Calculated properties

With optB86b-vdW on r²SCAN geometries, we obtain for vacancy-assisted Ge migration in TiB2 in P6/mmm, hexagonal (on Ti's site, paired with a vacancy of Ti) (remark: not checked against measurements; may not be converged with the cell's size) a solute-vacancy binding energy (positive if they attract) of 0.66 eV. Calculations on Si replacing vanadium (Si_{V}) in V2N in P-31m, trigonal (rich limits set by the pure elements or spontaneous vacancies, ignoring other compounds) with RPBE on r²SCAN geometries (remark: not checked against measurements) yield a solution energy (V-rich, Si from bulk Si) of 2.47 eV and a solution energy (N-rich, Si from bulk Si) of 1.20 eV. Calculations on the sulfur vacancy with an added chlorine atom near the interface of amorphous SiO2 deposited on monolayer MoS2 (1.5 Å into the monolayer MoS2 from interface 1) with r²SCAN+rVV10 (remark: one site in one model; not checked against measurements) yield a passivation reaction energy (negative if exothermic) exchanging atoms with Cl2 molecules (Fermi level at mid-gap of monolayer MoS2) of -2.37 eV and a passivation reaction energy (negative if exothermic) from HCl, releasing 1/2 H2 (Fermi level at mid-gap of monolayer MoS2) of -1.41 eV. With r²SCAN on r²SCAN+rVV10 geometries, we obtain for an N atom (in C16H41HfN4; bonded to 2 C and Hf; one of 3 alike) of reacted Hf(NEt2)4 (turned into C16H41HfN4 (with H from the slab, on O)) on amorphous Al2O3 bearing 7.2 OH groups per square nanometer (coverage 0.45 per nm²) (remark: one small patch, and a learned potential made the glass; the surface is metastable, as it has a lower form; other products may be lower) a Bader charge of N (ground state) of -1.31 e, a Bader charge of N (with the core hole, counting its charge) of -1.20 e, an adsorbate's gain of Bader electrons with the core hole (which overstates the charge transfer) of 0.11 and a range of the initial-state N 1s shifts over the like atoms (highest less lowest) of 0.09 eV. Calculations on the reaction Si2H6* → SiH3SiH2* + H* on Si-terminated TaSi2(10-12) precovered with 6.5 I per nm² (1.53 nm² cell) with RPBE//rev-vdW-DF2 (remark: the surface itself rearranges; an adsorbed state may be short-lived; the layer rearranges into a higher form than its reference, and a lower one may exist; the search may have missed a lower arrangement of the layer; the reactant is unbound in this method, so this means little) yield an activation barrier from the adsorbed reactant of 1.99 eV. Calculations on a surface Hf atom (bonded to 3 O and 3 F, and to As of the adsorbate; 2.7 Å below the adsorbate-free surface's top heavy atom) beside intact adsorbed AsH3 on F-terminated amorphous HfO2 (6.7 F nm⁻²) (coverage 0.84 per nm²) with HSE06 ΔSCF on r²SCAN+rVV10 geometries (remark: its lab check passed, but had no case like this; one small patch, and a learned potential made the glass; the surface is metastable, as it has a lower form; its calibration, in a metal, may not carry over; a bond of the surface opens; less sure for a transition metal in a compound) yield a core-level Hf 4f7/2 binding energy (from the vacuum level of the adsorbate-free surface, calibrated to one measured line) of 22.52 eV. With HSE06 on r²SCAN+rVV10 geometries, we obtain for polar Pca2₁ ZrO2 with anion-site N at 3.12% and charge-compensating O vacancies at 1.56% of the O sites ((001) film at +2% biaxial strain, Zr32O61N2 cell) (remark: not checked against measurements) a calculated band gap (counting any defect levels) of 4.5 eV. With r²SCAN molecular dynamics, we obtain for one impact of a neutral 25 eV Ne atom on amorphous SiO2 surface with a free OH density of 1.4 nm⁻² (incident along the normal, aimed at a point 0.1 Å from the highest Si atom, on a line that passes 1.28 Å from O at the top and 1.96 Å from H 0.1 Å above the top, slab at 0 K, depths below the host's highest atom, negative above it) (remark: one trajectory, not a mean; a learned potential made the glass) a distance from the projectile to its nearest atom (at 0.8 fs) of 2.83 Å, a distance from the projectile to its nearest atom (at 5.1 fs) of 2.27 Å, a distance from the projectile to its nearest atom (at 9.3 fs) of 1.80 Å, a distance from the projectile to its nearest atom (at 14 fs) of 1.58 Å, a distance from the projectile to its nearest atom (at 18.7 fs) of 1.25 Å and a distance from the projectile to its nearest atom (at 21.2 fs) of 1.32 Å. With optB88-vdW on rev-vdW-DF2 geometries, we obtain for an ordered monolayer of the thiol C11H24OS (R-SH → RS* + ½ H2, R = 11-hydroxyundecyl) on clean Ta(110) single-crystal surface (3.72 molecules per nm², 2 per cell) (remark: not checked against measurements) a reaction energy per molecule (from the uncoated surface and the gas, negative if favourable) of -4.02 eV. Calculations on La replacing Si (LaSi) in TiSi2 in Cmcm, orthorhombic (the lowest of the inequivalent sites, rich limits set by the pure elements or spontaneous vacancies, ignoring other compounds) with optB86b-vdW on r²SCAN geometries (remark: not checked against measurements) yield a solution energy (Ti-rich, La from bulk La) of 2.74 eV and a solution energy (Si-rich, La from bulk La) of 3.59 eV. With LAK with a full core hole on r²SCAN geometries, we obtain for an O atom (neighbours Ga at 1.89 Å (which has 4 O), Zn at 1.95 Å (4 O), Ga at 1.95 Å (5 O); 2.87 Å from the defect) at an O vacancy (charge +2; the missing O was bonded to 1 In, 1 Ga and 2 Zn; nearest metals Zn at 2.6 Å, Zn at 2.9 Å, Ga at 3.1 Å, In at 3.1 Å and In at 3.4 Å) in In-Ga-Zn oxide (amorphous, 3:1:2 metal atomic ratio) (1 eV broadening, energy scale calibrated to ZnO's measured peak) (remark: such values missed their lab check; a learned potential made the glass; includes a lasting rearrangement of the glass) an onset of the O K-edge absorption (where the cross-section reaches 0.25 Mb) of 532.23 eV, a centroid of the O K-edge absorption (over 528 to 548 eV) of 538.47 eV, a peak energy of the O K-edge absorption (1st of 3 peaks) of 534.7 eV, a peak energy of the O K-edge absorption (2nd of 3 peaks) of 537.6 eV and a peak energy of the O K-edge absorption (3rd of 3 peaks) of 541.1 eV. With HSE06 ΔSCF on r²SCAN geometries, we obtain for O on S's site next to Ti on Mo's site in 2H-MoS2 in P63/mmc (2H polytype, at the measured lattice, charge 0, atom: Mo with 1 O at 2.05 Å and 5 S at 2.39 to 2.41 Å, 2.0 Å from the defect) (remark: such values missed their lab check, which had only other elements) a core-level Mo 3d binding-energy shift (relative to the perfect crystal) of 0.01 eV. With DD-r²SCAN + one-dimensional multiphonon theory with HSE06 coupling, we obtain for a N interstitial (N_{i}) in wurtzite AlN (net spin 1 μB at charge 0 and 0 μB at charge -1) (remark: from an extrapolated curve; other routes probably dominate; such values missed their lab check badly, and real capture can be far faster) a direct multiphonon capture cross-section at 300 K (hole capture at charge -1) of 1.9e-22 cm². With RPBE//rev-vdW-DF2, we obtain for the W(CH3)6* + H* → W(CH3)5* + CH4* step on Si-terminated WSi2(112) (tetragonal phase) at 7.2 nm⁻² H precoverage (1.24 nm² cell) an energy of the transition state less that on the clean surface, both relative to the gas of -0.09 eV. With HSE06, we obtain for the O-Fe pair (ON–FeGa) in hexagonal GaN (charge 0, spin 2, about Cs symmetry, nucleus: Ga with 4 N at 1.91 to 1.97 Å, 3.18 Å from the atom with the most spin, mean of 2 alike) (remark: the isotropic part lacks core polarization) an isotropic ⁶⁹Ga hyperfine coupling a of 5.11 MHz and an axial ⁶⁹Ga hyperfine coupling b (A∥ = a + 2b) of 0.63 MHz. Calculations on an O atom (bonded to 3 In and 1 Zn at 2.11 to 2.47 Å) in amorphous In-Zn oxide (In:Zn = 2:1) (defect-free, quenched sample 8) with r²SCAN with semicore states (remark: such values missed their lab check; a learned potential made the glass) yield a quadrupole coupling C_Q of ¹⁷O of 2.55 MHz. Calculations on NbBr5* + H* → NbBr4* + HBr* at the Si-terminated (10-12) facet of NbSi2 with 9.8 H per nm² already preadsorbed (1.53 nm² cell) with RPBE//rev-vdW-DF2 (remark: the barrier may be too high, as the path starts above the reactants' lowest state; the saddle has no imaginary mode on a rigid slab; the layer rearranges into a higher form than its reference, and a lower one may exist; the clean surface's value is doubtful) yield an energy of the transition state less that on the clean surface, both relative to the gas of 1.91 eV. Calculations on the O-Sn pair (O_{i}–Sn_{In}) in InGaZnO4 in P2/m, monoclinic (with its cations ordered, on the In site with 6 O neighbours at a mean 2.19 Å, net spin 1 μB at charge 0 and 0 μB at charge -1) with r2SCAN (remark: one charge is never the lowest (negative U); a lower electronic state was found; it has rearranged away from the named sites; the pair isn't bound at some charges; one vibration describes it poorly; such values missed their lab check) yield a Huang Rhys factor (charge 0, from the geometry of charge -1) of 30, an effective phonon energy (charge 0, along the 0/-1 configuration coordinate) of 19 meV, a Huang Rhys factor (charge -1, from the geometry of charge 0) of 48 and an effective phonon energy (charge -1, along the 0/-1 configuration coordinate) of 33 meV. With r²SCAN+rVV10 on rescaled PBEsol geometries, we obtain for atomic copper adsorbed on the (100) surface of TiN in Fm-3m, cubic (unreconstructed, with the step along [010], on the vicinal (501) surface with terraces 10.5 Å wide, one Cu per 8.4 Å of step, with Cu at the step, bonded to 1 N of the step's edge, 1 N of the step's foot, 1 Ti beneath the surface and 2 Ti of the step's edge) (remark: not checked against measurements) an energy relative to its best terrace site of -1.28 eV. Calculations on a surface O atom (bonded to 2 Zr, and to Al of the adsorbate; 0.1 Å below the adsorbate-free surface's top heavy atom) beside the adsorbed product of the step O-H* + AlEt3 → O-AlEt2* + C2H6 on ZrO2(001) (monoclinic, hydroxylated, bridging OH at 7.5 nm⁻²) (coverage 0.93 per nm²) with r²SCAN+rVV10 (remark: the product may have lower forms) yield a shortest bond length O-Zr of 2.10 Å, a longest bond length O-Zr of 2.15 Å and a bond length O-Al (to the adsorbate) of 1.80 Å. With r²SCAN+rVV10, we obtain for a (001)-oriented SrMoO3/P4mm-KNbO3/SrMoO3 heterostructure with SrO-terminated electrodes under short-circuit boundary conditions (17 cation planes thick, ending in NbO2, cubic perovskite SrMoO3 strained to fit the film, started as one domain, polarity named as it started) (remark: not checked against measurements; the film split into two opposed domains, so its polarization and field are only means; sensitive to the k-mesh; carriers spilled into the film in r2SCAN+rVV10, so barriers and fields reflect a pinned band edge, not the interface; rough, as the potential in the film isn't linear) an out-of-plane electric field in the film (negative if it opposes the polarization) of 0.0 MV/cm. With HISS, we obtain for N on C's site near the interface of SiO2 on the polar faces of 4H-SiC (6.4 Å into the 4H-SiC from interface 1, the Si face, (0001), of 4H-SiC against SiO2, at a site bonded to 4 Si) (remark: one site in one model; shallow levels aren't counted) a stable charge across the gap of 4H-SiC of 1 e. With HSE06 on r²SCAN geometries, we obtain for an O atom (bonded to 2 Ga; 1.68 Å from the defect) at interstitial H (charge -1; as a hydroxyl; nearest metals Ga at 2.5 Å, Ga at 2.5 Å, Ga at 2.7 Å, Ga at 3.2 Å and Ga at 3.2 Å) in amorphous form of Ga2O3 (remark: such values missed their lab check; a learned potential made the glass; metals trap two of the electrons; the sign means little, as η is near 1) a quadrupole coupling C_Q of ¹⁷O of -4.84 MHz. With rev-vdW-DF2, we obtain for CH3OH* decomposition to CH3O* + H* over Mo(110) in the presence of coadsorbed ethylcyclopentadienyl (EtCp) at 2.3 nm⁻² (1.75 nm² cell) (remark: not checked against measurements) a reaction energy (each species adsorbed separately) of -1.48 eV.